Simulation summary

We ran DFT-PBEsol on the band of the Hf-O stretch of O bonded to two Hf (mixed with the Hf-O stretch of OH bonded to two Hf; one mode per cell) at the reacting site before the step O-H* + O-HfCl3* → (O)2HfCl2* + HCl (earlier: HfCl4 binds at O-H and loses Cl as HCl) on a-HfO2 surface at a coverage of 6.7 OH/nm² (1.2 nm² per periodic cell) (remark: such values missed their lab check in r2SCAN+rVV10; one small patch, and a learned potential made the glass; less sure, as it couples to atoms that were held) and found that its harmonic normal-mode frequency is 438 cm^-1.

When an O atom (neighbours Zn at 1.90 Å (which has 3 O), Ga at 1.90 Å (4 O), Zn at 2.02 Å (4 O); 3.12 Å from the defect) at an O vacancy with one H 3.7 Å away (charge -1; as H on metal; the missing O was bonded to 2 Ga and 1 Zn; the metals nearest to the vacant site are Zn at 1.4 Å, In at 1.9 Å, Zn at 2.3 Å, Ga at 3.0 Å and Zn at 3.3 Å) in a-InGaZnO (In:Ga:Zn = 1:1:2) is calculated with HSE06 ΔSCF on r2SCAN geometries (remark: not checked against measurements; a learned potential made the glass; metals trap two of the electrons, and in HSE06 such forms are almost never as stable as charge +1; without the cell's charged background, about 0.2 eV higher per unit of positive charge), the oxygen 1s core-level binding energy minus its mean value in the film without defects is 0.01 eV.

We ran HISS on a vacancy of Si next to interstitial O in 4H-SiC (space group P63mc) (on the hexagonal site of Si, net spin 1 μB at charge +1 and 0 μB at charge 0) (remark: the same atoms are lower as another defect; the spin is unsure; may be a broken-symmetry spin state; such values missed their lab check) and found that its vertical luminescence energy for conduction-band electron capture, initial defect charge +1 is 1.38 eV, its Franck-Condon photoionization energy for electron release from charge 0 is 3.55 eV, its Eem for hole capture at q = 0 (vertical, if radiative) is 0.13 eV and its vertical optical ionization energy, hole to the valence band, initial charge state +1 is 2.30 eV.

When the (S_N–Ca_Ga) defect complex in GaN (most stable geometry for each charge state) is calculated with DFT-HSE06 (remark: not checked against measurements), the relaxation volume in charge state +1 with the Fermi level at the valence band maximum is 22.8 Å^3, the relaxation volume (charge state +1, electron reservoir at the CBM) is 28.9 Å^3, the biaxial strain coefficient of the formation energy ((001) plane, tensile strain positive) in charge state +1, Fermi energy at the valence-band maximum is -539 meV/%, the lowest slope of formation energy vs. tensile strain among defect orientations, uniaxial stress along [100], charge +1, Fermi level at the valence band maximum is -185 meV/% and the maximum strain derivative of the defect formation energy over orientations, uniaxial tension along [100], charge state +1, Fermi level at the VBM is -180 meV/%.

We ran DFT-HSE06 on an N dangling bond (backed by two Ga and one Al) with added F near the interface of SiO2 on the polar faces of Al0.25Ga0.75N (1.1 Å into the Al0.25Ga0.75N from interface 2, the N face, (000-1), of Al0.25Ga0.75N against SiO2) (remark: one site in one model; shallow levels aren't counted; a lower structure may be missing; the passivant doesn't stay bonded at the defect; the defect moves or rebonds away from this site) and found that its stable charge state q at EF = EV (Al0.25Ga0.75N) is 0.00 e and its stable charge state at the CBM of Al0.25Ga0.75N is -2 e.

We ran r2SCAN+rVV10//rev-vdW-DF2 on the AlF–F bond-breaking step AlF2* → AlF* + F* on Al-terminated D023-ZrAl3(110) (remark: this method puts whole depositions too far uphill) and found that its ΔE_rxn (species adsorbed separately) is 0.28 eV.

When the band of the O-H stretch of OH bonded to Hf (the 2nd highest in wavenumber of 3 such; one mode per cell) at the reacting site before the step Hf-O-H* + TiCl4 → Hf-O-TiCl3* + HCl (earlier: HfCl4 binds at O-H and loses Cl as HCl, then H2O replaces the grafted group's Cl with OH, releasing HCl (three times)) on alpha-cristobalite SiO2 (101) surface carrying 4.9 × 10¹⁴ single silanols/cm² (1.6 nm² per periodic cell) is calculated with r2SCAN+rVV10 (remark: not checked against measurements), the out-of-plane IR intensity per cell is 0.3 km/mol.

When Ru(CH3CH(CH2)CH3)Cl3 adsorbed on Al/Ru-terminated RuAl(110) is calculated with rev-vdW-DF2, the shortest interfacial Ru–Al bond, adsorbate Ru to surface Al is 2.32 angstrom, the shortest adsorbate-surface Ru-Ru bond length is 2.84 angstrom, the shortest interfacial C–Ru bond, adsorbate C to surface Ru is 2.34 angstrom, the shortest interfacial H–Ru bond, adsorbate H to surface Ru is 1.76 angstrom, the shortest interfacial Cl–Ru bond, adsorbate Cl to surface Ru is 2.37 angstrom and the intramolecular Ru–C bond length of the adsorbed species is 2.10 angstrom.

When a Si vacancy (charge -2; 8.6 Å into the Si from the interface; nearest its centre are Si at 1.1 Å, Si at 2.1 Å and Si at 2.1 Å) in a stack of SiO2/Si(110) interface is calculated with PBEsol on HSE06 geometries (remark: atoms' shifts narrowly missed their lab check; one small model of the interface), the defect-induced Si 2p BE shift in the initial-state approximation (one atom, 1.1 Å from the defect center) is 0.37 eV, the defect-induced Si 2p core-level binding energy shift (initial-state approximation, mean of 2 atoms at 2.1 Å from the defect centre, lower-valued of 2 groups there) is -0.64 eV, the initial-state contribution to the defect-induced Si 2p binding-energy shift ΔEB of an individual atom 2.1 Å from the defect center (algebraically higher of 2 distinct shifts at that distance) is -0.53 eV, the initial-state Si 2p core-electron binding energy shift (ΔCEBE) induced by the defect on one atom lying 3.5 Å from its centre, the 3rd of 3 classes at that radius from highest to lowest value is -0.76 eV, the initial-state ΔBE(Si 2p) due to the defect (single atom, 2nd highest ΔBE of 3 site types 3.5 Å from defect center) is -0.60 eV and the initial-state Si 2p core-electron binding energy shift (ΔCEBE) induced by the defect on one atom lying 3.5 Å from its centre, the highest in value of 3 classes at that radius is -0.49 eV.

We ran DFT-r2SCAN on Si at a Ru site of the metastable coincidence interface joining the (110) face of RuAl to the O-terminated (0001) face of α-quartz SiO2 (solute at the most compressed of the Ru sites, 1.26 nm² of interface per solute, matching 10:6 surface unit cells, rotated 0°, SiO2 at 1.1% and -1% strain) (remark: not checked against measurements; an idealized interface, with no sites tried inside the SiO2; the partner has distorted; the clean interface may be only metastable; may not be fully relaxed; the host has moments that may be an artifact; the interface was relaxed in a higher electronic state) and found that its E_seg relative to a substitutional site in bulk RuAl (negative if bound) is 0.03 eV.

When a single Al adatom on the Os(0001) surface is calculated with r2SCAN+rVV10, the nearest-neighbour distance to Os at the saddle point for the most facile hop is 2.43 angstrom, the zTS − z_top(clean) for the lowest-barrier hop is 1.94 angstrom, the Bader charge at the saddle point of the lowest-barrier hop is 1.25 e and the abs(ms) of the adatom from Hirshfeld partitioning, saddle point of the lowest-barrier hop is 0.00 μ_B.

When Re_Ni in Ni2Al3 (space group P-3m1) (chemical potentials bounded by the elemental phases or spontaneous vacancy formation, competing compounds not considered) is calculated with DFT-r2SCAN (remark: not checked against measurements), the dissolution energy of Re from bulk Re (Ni-rich) is 2.37 eV and the dissolution energy of Re from bulk Re (Al-rich) is 0.77 eV.

When the RuCl2(CO)3 + N2H4 → Ru(NH2NH)Cl(CO)3 + HCl protolysis transition state in the gas phase (step 2 of 2 on the singlet surface) is calculated with ωB97X-D3(BJ), the r(Ru–Cl) of the scissile bond is 4.24 angstrom, the Ru-Cl Mayer bond order (bond broken by the reaction) is 0.00, the r(H–N) of the scissile bond is 2.43 angstrom, the H-N Mayer bond order (bond broken by the reaction) is 0.00, the Ru-N bond distance (bond that forms during the reaction) is 2.06 angstrom and the Ru-N Mayer bond order (bond formed by the reaction) is 1.28.

We ran transition-state theory on r2SCAN+rVV10 with PBEsol's prefactor on an isolated Fe adatom at the A-type step (square microfacet) of Pd(111) (remark: this method missed its lab check on barriers; the adatom is metastable, as it's lower once it enters or rearranges the surface; the slab's magnetism may be an artefact; only a scale, as the barrier is under 3 kT) and found that its terrace diffusion hop rate per path at 250 °C is 2.2e+11 s⁻¹ and its terrace diffusion hop rate per path at 400 °C is 4e+11 s⁻¹.

When Sr_In in ZnInGaO4 (space group R3m) (ordered host, defect charge -1, defect density 1E20/cm³, carrier scattering of phonons omitted, direction-averaged) is calculated with PBEsol (partly with r2SCAN force constants) + T-matrix and Boltzmann transport (remark: the same calculation in r2SCAN missed its lab check on dopants that give free carriers; the defect's scattering is probably a little low; the real, disordered material conducts heat much less well; probably a little high, from the phonon mesh), the suppression of the phonon thermal conductivity at 300 K is 6.4 % and the defect contribution to the thermal resistivity at 300 K is 3.0 m K/kW.

When He_i in TiAlN2 (space group I41/amd) (other low-energy He position, 1 Al + 2 N coordination, distance to nearest ideal Al site 0.95 Å) is calculated with RPBE on rescaled r2SCAN geometries (remark: not checked against measurements), the energy relative to r2SCAN's most stable site (He next to 2 Ti, 4 N and 2 Al), without zero-point energy is -0.02 eV.

We ran r2SCAN ΔSCF on the (Y_Ge–Al_Ge) defect complex in α-quartz GeO2 (charge 0, atom: Y with 7 O at 2.05 to 2.64 Å, part of the defect) (remark: such values missed their lab check, which had only other elements) and found that its Y 3d core-level shift with respect to Y_Ge in the -1 charge state is 1.51 eV, its initial-state Y 3d binding-energy shift with respect to the Y_Ge defect with charge -1 is 1.57 eV and its final-state component of the Y 3d CLS (vs. Y_Ge with q = -1) is -0.06 eV.

We ran harmonic transition-state theory on r2SCAN+rVV10//rev-vdW-DF2 on HCOOH(a) → HCO(a) + OH(a) on Mo(110) precovered with 3.6 × 10¹⁴ PF3/cm² (slab cell with a surface area of 1.12 nm²) (remark: the same calculation in rev-vdW-DF2 missed its lab check on clean surfaces' barriers; any barrier to entering the layer is left out) and found that its log10 of the reactive sticking probability at 300 °C, assuming no blocking by the layer is 0.0.

When SiHCl adsorbed on Rh(100) is calculated with optB88-vdW//rev-vdW-DF2 (remark: the same calculation in rev-vdW-DF2 missed its lab check), the ΔEf (vs. SiH4(g), HCl(g), H2(g)) is -2.78 eV.

When a Ge atom (bonded to 2 Si at 2.38 to 2.40 Å and 2 Ge at 2.42 to 2.45 Å; 3.8 Å from the defect's centre; 2.1 Å into the Si0.5Ge0.5 from the interface) at a Ge vacancy (charge -1; spin moment 1 μB; 4.9 Å into the Si0.5Ge0.5 from the interface) in a stack of fully strained Si0.5Ge0.5 on Si(001) is calculated with DFT-HSE06 (remark: one small model of the interface), the net charge on Ge from ground-state IAO population analysis is -0.05 e.

We ran DFT-r2SCAN on an O atom (bonded to 1 In, 1 Ga and 1 Zn; 2.81 Å from the defect) at an O vacancy holding one H (charge +1; as H on metal; the missing O was bonded to 1 In and 3 Zn; nearest metals Zn at 1.8 Å, Zn at 1.8 Å, Zn at 2.0 Å, In at 2.4 Å and Ga at 3.6 Å) in amorphous In-Ga-Zn oxide (In:Ga:Zn = 1:1:4) (remark: such values missed their lab check; a learned potential made the glass) and found that its ¹⁷O quadrupolar coupling constant C_Q is 4.93 MHz and its asymmetry parameter η of the electric field gradient tensor is 0.43.

We ran transition-state theory on PBEsol with r2SCAN+rVV10's prefactor on a single Cu adatom on a 1-ML pseudomorphic Cu film on Pt(111) (remark: not checked against measurements; the added element's arrangement is assumed; only a scale, as the barrier is under 3 kT) and found that its rate constant k_hop(25 °C) per path, easiest direction is 2.3e+11 s⁻¹, its rate constant k_hop(100 °C) per path, easiest direction is 3.7e+11 s⁻¹, its rate constant k_hop(250 °C) per path, easiest direction is 6.4e+11 s⁻¹ and its rate constant k_hop(400 °C) per path, easiest direction is 8.7e+11 s⁻¹.

We ran PBEsol on rescaled r2SCAN geometries on a freestanding 0.74-nm-thick (10-11)-oriented thin film of VSi2 (space group P6222) (16-atomic-layer slab with two Si-terminated surfaces, each cleaved 0.60 Å above the underlying Si layer) (remark: this method missed its lab check on elements' work functions) and found that its Φ is 5.03 eV.

When a surface Ga atom (bonded to H and 3 O; 0.1 Å above the adsorbate-free surface's top heavy atom) beside reacted SiH4 (split into SiH3 (on O) and H (on Ga)) on pristine (010) facet of β-phase Ga2O3 (θ = 0.73 nm⁻²) is calculated with HSE06 ΔSCF on r2SCAN+rVV10 geometries (remark: its lab check passed, but had no case like this; the surface is metastable, as it has a lower form; its calibration, in a metal, may not carry over; other products may be lower), the BE(Ga 2p3/2) relative to E_vac of the surface prior to adsorption (single-line experimental calibration) is 1123.19 eV.

We ran transition-state theory with Eckart tunneling on PW6B95-D3(BJ)//ωB97X-D3(BJ) on the Ir(Me-amd)(CO)2 + CH3CH2I → Ir(Me-amd)(C2H5)I(CO)2 oxidative addition in the gas phase (Me-amd: N,N'-dimethylacetamidinate) (remark: the same calculation in ωB97M-V missed its lab check on rates; may be far slower at low pressure; backside and radical paths weren't searched) and found that its log₁₀[k∞(100 °C)/(cm³ molec⁻¹ s⁻¹)] is -37.4, its log₁₀[k∞(200 °C)/(cm³ molec⁻¹ s⁻¹)] is -32.7, its log₁₀[k∞(300 °C)/(cm³ molec⁻¹ s⁻¹)] is -29.7 and its log₁₀[k∞(400 °C)/(cm³ molec⁻¹ s⁻¹)] is -27.5.

When the reaction Si-H + NH3 → Si-NH2 + H2 of one molecule with one Si-H bond in amorphous H12Si108 (a-Si:H, 10 at.% H) (single Si–H bond (1.5 Å) chosen for a low TS energy, attacked Si with neighbours H at 1.50, Si at 2.32, Si at 2.36, Si at 2.37 Å, leaving H with 1 Si neighbours) is calculated with rev-vdW-DF2 on r2SCAN+rVV10 geometries (remark: barely checked against measurements; a learned potential made the glass; probably about 0.2 eV too low, to judge by coupled cluster on molecules; the highest of 2 saddles), the E_act with respect to the molecule's most favorable state next to the bond is 0.55 eV.

When bismuth at the aluminum position in tetragonal Ru2Al3 (space group I4/mmm) (most stable of the symmetry-inequivalent sites) is calculated with PBEsol on r2SCAN geometries (remark: not checked against measurements), the solution energy of Bi relative to bulk Bi and bulk Al is 2.68 eV.

We ran r2SCAN with half a core hole on an O atom (of a hydroxyl; neighbours Zn at 2.05 Å (which has 4 O), Zn at 2.23 Å (4 O), In at 2.29 Å (6 O), Zn at 2.44 Å (5 O); H at 0.972 Å; 0.97 Å from the defect) at interstitial H (charge +1; as a hydroxyl; nearest metals Zn at 2.4 Å, Zn at 2.6 Å, Zn at 2.6 Å, In at 2.7 Å and Zn at 2.8 Å) in indium zinc oxide (amorphous, 1 In per 2 Zn) (remark: such values missed their lab check; a learned potential made the glass) and found that its O K-edge XAS onset shift vs. the same atom in the defect-free structure is 2.41 eV and its O K-edge absorption centroid shift relative to the same atom without the defect is 1.28 eV.

We ran DFT-r2SCAN on a Ga atom (bonded to 4 O; to 5 O without the defect; 3.89 Å from the defect) at an O vacancy (charge +2; the missing O was bonded to 2 Ga and 1 Zn; nearest metals Ga at 2.1 Å, Ga at 2.5 Å, Zn at 2.6 Å, Ga at 2.9 Å and Ga at 3.3 Å) in gallium zinc oxide (amorphous, 5 Ga per 1 Zn) (remark: such values missed their lab check; a learned potential made the glass; includes a lasting rearrangement of the glass) and found that its ⁷¹Ga NMR quadrupolar coupling parameter C_Q is -19.6 MHz and its asymmetry parameter η of the electric field gradient tensor is 0.52.

When a free-standing [10-10] nanowire (d = 0.92 nm) of Al3Ir (space group P63/mmc) (Al24Ir8 per period, 32 atoms in total) is calculated with DFT-r2SCAN (remark: partly reconstructed from the ideal cut), the average relaxation-induced bond strain with respect to the ideal as-cut geometry is 0.7 % and the largest center-to-center distance between atoms across the nanowire is 8.5 angstrom.

When the reaction Ir(hfac)(CO)2* → Ir(hfac)(CO)* + CO* on Ir(211) precovered with 2.2 B per nm² (1.82 nm² cell, hfac: hexafluoroacetylacetonate) is calculated with rev-vdW-DF2 (remark: this method missed its lab check on clean surfaces' barriers), the transition-state energy relative to the adsorbed reactant is 0.22 eV and the Ea,app (from the gas-phase reactant) is -3.12 eV.

When a Ga atom (bonded to 5 O; 2.39 Å from the defect) at an O vacancy holding two H (charge +2; as one H on metal and a hydroxyl; the missing O was bonded to 2 In and 1 Ga; nearest metals Ga at 1.9 Å, In at 2.7 Å, Ga at 3.0 Å, Ga at 3.2 Å and In at 3.4 Å) in indium gallium oxide (amorphous, 1 In per 2 Ga) is calculated with HSE06 on r2SCAN geometries (remark: such values missed their lab check; a learned potential made the glass), the ⁷¹Ga NMR quadrupolar coupling parameter C_Q is 21.0 MHz.